With PET-OMAD-S+D3(BJ) (machine-learned potential), we obtain for AgLiCdSiSeS3 (P1) a G_Hill of 16.97 GPa, an E_VRH of 46.24 GPa, a maximum phonon frequency at Γ (simulation cell) of 518.3 cm⁻¹, an energy relative to the composition-weighted average of AgLiCdSiS₄ and AgLiCdSiSe₄ in their I-4 forms of 0.901 meV per atom, a Poisson's ratio (Voigt–Reuss–Hill average) of 0.362 and a longitudinal sound velocity v_l (polycrystalline) of 4.270 km s⁻¹.